DFT results

Q: What does HSE06+BSE give for orthorhombic Cl1 F2 K3 (Immm, no. 71)?
A: The binding energy of the lowest direct exciton is 1.454 eV, the energy of the lowest bright exciton is 5.156 eV and the refractive index at 589 nm with excitons is 1.562.

Q: What does G0W0+BSE give for CsBrF2 (R-3m)?
A: The binding energy of the lowest direct exciton is 3.432 eV, the energy of the lowest bright exciton is 5.568 eV and the refractive index at 589 nm with excitons is 1.619.

Q: What does HSE06+BSE give for CdI2-type SiS2 (P-3m1) (-1% uniaxial strain along [11-20])?
A: The binding energy of the lowest direct exciton is 0.349 eV.

Task: estimate the HSE06+BSE result for rhombohedral Ba2 La1 O6 Ta1 (R-3, no. 148) (remark: doubtful).
Answer: binding energy of the lowest direct exciton 0.839 eV, energy of the lowest bright exciton 4.696 eV and refractive index at 589 nm with excitons 2.129

Q: What does HSE06+BSE give for orthorhombic Ge1 O8 Si2 Ti1 (Immm, no. 71) (biaxially strained by -1.6% in the (001) plane)?
A: The binding energy of the lowest direct exciton is 0.633 eV and the refractive index at 589 nm with excitons is 2.078.

Task: estimate the HSE06+BSE result for tetragonal As1 Lu1 Nb1 O8 Y1 (I-4m2, no. 119) (remark: doubtful).
Answer: binding energy of the lowest direct exciton 0.869 eV, energy of the lowest bright exciton 5.134 eV and refractive index at 589 nm with excitons 1.985

In experiments on unstrained CeO2 (cubic, Fm-3m), the refractive index is 2.2 (at 5000 nm).
Task: estimate the HSE06+BSE result for ceria (CeO2) (under uniaxial strain of +2.4% in the [110] direction, other dimensions fixed) (remark: doubtful).
Answer: binding energy of the lowest direct exciton 0.430 eV, energy of the lowest bright exciton 3.102 eV and refractive index at 589 nm with excitons 2.793

Q: What does HSE06+BSE give for monoclinic Al1 Li1 O8 S2 (C2/m, no. 12)?
A: The binding energy of the lowest direct exciton is 1.581 eV and the refractive index at 589 nm with excitons is 1.631.

Task: estimate the G0W0+BSE result for Ba2AlTaO6 (Fm-3m) (on the lattice of Sr2AlTaO6).
Answer: binding energy of the lowest direct exciton 0.885 eV and refractive index at 589 nm with excitons 2.115

Task: estimate the HSE06+BSE result for Y2TaVO8 (I-4m2).
Answer: binding energy of the lowest direct exciton 1.663 eV, energy of the lowest bright exciton 3.753 eV and refractive index at 589 nm with excitons 2.049

Task: estimate the HSE06+BSE result for monoclinic C1 F1 La1 N2 (P2_1/m, no. 11) (remark: doubtful).
Answer: binding energy of the lowest direct exciton 0.585 eV, energy of the lowest bright exciton 3.982 eV and refractive index at 589 nm with excitons 2.154

Q: What does HSE06+BSE give for tetragonal La1 O4 Ta1 (I4_1/amd, no. 141) (remark: doubtful)?
A: The binding energy of the lowest direct exciton is 0.852 eV and the refractive index at 589 nm with excitons is 2.000.

Q: What does HSE06+BSE give for monoclinic Br2 Ga1 I1 (C2/m, no. 12) (at 1 gigapascals)?
A: The binding energy of the lowest direct exciton is 1.118 eV, the energy of the lowest bright exciton is 3.128 eV and the refractive index at 589 nm with excitons is 2.173.

Q: What does HSE06+BSE give for M'-YTaO4 (P2/c, no. 13)?
A: The binding energy of the lowest direct exciton is 1.141 eV and the refractive index at 589 nm with excitons is 2.187.

Task: estimate the HSE06+BSE result for monoclinic Ga1 K1 Se2 (C2/c, no. 15).
Answer: binding energy of the lowest direct exciton 0.744 eV and refractive index at 589 nm with excitons 2.434

Task: estimate the HSE06+BSE result for monoclinic Cd1 Cl2 F1 Tl1 (P2_1/m, no. 11).
Answer: binding energy of the lowest direct exciton 0.726 eV and refractive index at 589 nm with excitons 2.094